compound & system & theory & remark & adsorption energy, negative when adsorption is favourable [eV] \\
\hline
adsorbed TiI₄ on the hydroxylated (1̄11) surface of monoclinic HfO₂, with 2.3 terminal and 2.3 bridging OH groups per nm² & coverage 0.76 per nm², intact & HSE06-D3//r²SCAN+rVV10 & not checked against measurements; a bond of the surface opens & -3.23 \\